MACE-MPA-0 (machine-learned potential) run on Pb6Se5 (space group C2/m), (010) surface, 12.6 Å film finished: surface energy = 0.26 J/m2